DFT results

* Mg2PdF6 in P-31m: r2SCAN+rVV10 formation energy from the elements -2.9 eV atom⁻¹